First-principles data

Formula	System	Method	Remark	Bader charge of C (ground state) [e]	Bader charge of C (with the core hole, counting its charge) [e]	Adsorbate's gain of Bader electrons with the core hole (which overstates the charge transfer)
low-cristobalite SiO2 (101) facet terminated by single silanols at 4.9/nm²	C atom (bonded to 2 H, and to O and Si of the surface) of intact adsorbed CH2, coverage = 0.61/nm2	r²SCAN on r²SCAN+rVV10 geometries	at best metastable, as a reacted form is lower	-0.25	-0.78	0.62